Simulation summary

At the optPBE-vdW level, tellurium disulfide (space group R3̄m, no. 166) shows a volume of 26 Å^3/atom. At the GGA-PBEsol level, Al4GaSb5 (space group I-4) shows a volume of 29 Å^3/atom. According to r²SCAN, Ca₅PdAg₄ (space group P4/mmm, no. 123) (uniaxially strained by -0.5% along [100]) has a volume of 24 Å^3/atom. According to PBE+U, EuIr₂SiGe (space group P4/nmm, no. 129) has a volume of 18 Å^3/atom.